| Formula | Symmetry | Method | Result |
|---|---|---|---|
| Y3Pt2Ga4 | C2/m | DFT-r2SCAN | cell volume per atom 20.0 A^3/atom |
| AlInNi4La2 | #164 | DFT-r2SCAN | N_5d(EF) of La in states/(eV·La atom) 0.65; N_4f(EF) of La in states/(eV·La atom) 0.090; N_3d(EF) of Ni in states/(eV·Ni atom) 0.48; N_5s(EF) of In in states/(eV·In atom) 0.037; N_5p(EF) of In in states/(eV·In atom) 0.59; N_3p(EF) of Al in states/(eV·Al atom) 0.61 |
| LiAg2US4 | P2/m | DFT-r2SCAN | electron density-of-states effective mass 3.9 m_e; electron effective density of states (Nc) at 300 K 1.9e+20 per cm³; E(next same-spin CB) − E(lowest CB) 0.04 eV; hole effective mass mh* 0.55 m_e; density-of-states mass md* for holes 0.69 m_e; valence band effective density of states Nv at 300 K 1.4e+19 per cm³ |
| AlMnV6 | #38 | DFT-r2SCAN | electric field gradient Vzz at Mn -1.78 ×10²¹ V/m²; EFG asymmetry (Mn) 0.38; magnitude of CQ(Mn) 14.2 MHz; highest ν_NQR(Mn) 4.14 MHz; electric field gradient Vzz at Al 0.45 ×10²¹ V/m²; EFG asymmetry (Al) 0.04 |
| CsNF6 | #166 | DFT-r2SCAN | number of 5p electrons per cesium atom in filled states 6.0; Cs 5p-band center vs. VBM (occupied states) -3.75 eV; number of 2p electrons per nitrogen atom in filled states 2.0; N 2p-band center vs. VBM (occupied states) -6.95 eV; number of 2p electrons per fluorine atom in filled states 5.2; F 2p-band center vs. VBM (occupied states) -1.69 eV |
| FeLa2C | #71 | r2SCAN+rVV10 | heat of formation -0.14 eV/atom |
| CsLaSiS4 | P21/m | DFT-HSE06 | calculated VBM–CBM gap 3.75 eV |
| Ti3TaS8 | R-3m | r2SCAN+rVV10 | optical absorption per unit volume of a small spherical particle in water between 400 and 700 nm 18 μm²/μm³; optical absorption per unit volume of a small spherical particle in water between 700 and 1350 nm 4.1 μm²/μm³ |
| AmCuOTe | #129 | DFT-r2SCAN | N_3d(EF) of Cu in states/(eV·Cu atom) 0.21; N_6d(EF) of Am in states/(eV·Am atom) 0.078; N_5f(EF) of Am in states/(eV·Am atom) 1.19; N_2p(EF) of O in states/(eV·O atom) 0.12; N_5s(EF) of Te in states/(eV·Te atom) 0.009; N_5p(EF) of Te in states/(eV·Te atom) 0.48 |
| AuCuSb3 | #188 | DFT-r2SCAN | mean Bader basin volume V_Bader of Cu 14.2 Å3; mean Bader basin volume V_Bader of Au 21.9 Å3; mean Bader basin volume V_Bader of Sb 25.7 Å3 |
| CrMg2O4 | #15 | r2SCAN+U | electric field gradient Vzz at Cr 7.81 ×10²¹ V/m²; EFG asymmetry (Cr) 0.68; magnitude of CQ(Cr) 28.3 MHz; highest ν_NQR(Cr) 15.2 MHz |
| La2Ni3Zn2 | C2/m | DFT-r2SCAN | G 15.9 GPa; Young's modulus (Y) 44.9 GPa; lateral contraction ratio ν 0.41; mass density 6.98 g/cm^3; B 80.5 GPa; universal anisotropy index A^U 9.8 |
| Ti4Ni15Zn | P4/mmm | DFT-r2SCAN | N_3d(EF) of Ti in states/(eV·Ti atom) 0.12; N_3d(EF) of Ni in states/(eV·Ni atom) 0.26; N_3d(EF) of Zn in states/(eV·Zn atom) 0.010 |
| Al2CrS4 | P-1 | DFT-r2SCAN | conduction-band effective mass at 5° from [1−11] 0.30 m_e; conduction-band effective mass at 11° from [1−1−1] 1.8 m_e; conduction-band effective mass at 26° from [110] 9.4 m_e |
| Au4TiSc5 | #123 | DFT-r2SCAN | heat of formation -0.66 eV/atom |
| InSc4SiC2 | #187 | DFT-r2SCAN | number of 3d electrons per scandium atom in filled states 1.7; number of 5s electrons per indium atom in filled states 1.3; normalized first moment of the occupied In 5s projected density of states about EF -4.81 eV; number of 5p electrons per indium atom in filled states 2.3; normalized first moment of the occupied In 5p projected density of states about EF -1.90 eV; number of 3p electrons per silicon atom in filled states 3.0 |
| Al3V4 | #139 | DFT-r2SCAN | elastic constant C11 243 GPa; elastic constant C12 124 GPa; elastic constant C13 97.4 GPa; elastic constant C33 249 GPa; elastic constant C44 123 GPa; elastic constant C66 123 GPa |
| CsAcMnSe3 | Cmcm | r2SCAN+rVV10 | maximum spin moment within an atomic sphere 4.20 Bohr magnetons |
| Pb3TeO4I2 | #38 | DFT-r2SCAN | average partial charge on lead by Bader partitioning 1.33 e; average partial charge on tellurium by Bader partitioning 2.25 e; average partial charge on iodine by Bader partitioning -0.63 e; average partial charge on oxygen by Bader partitioning -1.24 e |
| Bi3Sr | #71 | r2SCAN+rVV10 | electric field gradient Vzz at Sr 1.94 ×10²¹ V/m²; EFG asymmetry (Sr) 0.82; magnitude of CQ(Sr) 14.3 MHz; highest ν_NQR(Sr) 2.25 MHz |
| IrCs2Cl2F4 | #139 | r2SCAN+rVV10 | hole effective mass mh* in the (001) plane 5.4 m_e; effective hole mass along the crystallographic c axis 2.8 m_e |
| La3Mg2Co | Cmmm | DFT-r2SCAN | average partial charge on lanthanum by Bader partitioning 0.76 e; average partial charge on magnesium by Bader partitioning -0.44 e; average partial charge on cobalt by Bader partitioning -1.40 e |
| A15-type V3Ge | - | DFT-r2SCAN | magnetization M 0.12 μB per atom |
| GaSc4AsSe2 | #10 | DFT-r2SCAN | absorptive part of the interband relative permittivity at 3 eV 9.2; absorptive part of the interband relative permittivity at 5 eV 8.0 |
| In3Cu2PdLa3 | #189 | DFT-r2SCAN | electric field gradient Vzz at In 4.50 ×10²¹ V/m²; EFG asymmetry (In) 0.28; magnitude of CQ(In) 84.0 MHz; highest ν_NQR(In) 13.9 MHz |
| AgCuSr | #187 | DFT-r2SCAN | N_4d(EF) of Sr in states/(eV·Sr atom) 0.42; N_3d(EF) of Cu in states/(eV·Cu atom) 0.050; N_4d(EF) of Ag in states/(eV·Ag atom) 0.029 |
| Ba2NiSn3 | Fmmm | DFT-r2SCAN | elastic constant C44 20.3 GPa; elastic constant C55 26.0 GPa; elastic constant C66 20.4 GPa |
| Cu3Mn2Sc4C3 | #15 | DFT-r2SCAN | heat of formation -0.29 eV/atom |
| Pt7ZrCa2P3 | #119 | DFT-r2SCAN | DOS(EF) 0.33 per eV per atom |
| cesium tetrachloroaluminate | #62 | r2SCAN+rVV10 | electron density-of-states effective mass 0.43 m_e; electron effective density of states (Nc) at 300 K 7.1e+18 per cm³; energy separation between the two lowest conduction bands 0.79 eV; hole effective mass mh* 5.2 m_e; density-of-states mass md* for holes 8.4 m_e; valence band effective density of states Nv at 300 K 6.2e+20 per cm³ |
| Bi3La4Sr2O2 | #139 | r2SCAN+rVV10 | N(EF) including spin-orbit coupling 0.30 per eV per atom |
| Ge7Si9 | #1 | r2SCAN with spin–orbit coupling | spin-orbit split-off energy 0.16 eV; spin splitting ΔEVB 0.00 meV; spin splitting ΔCB 1 meV |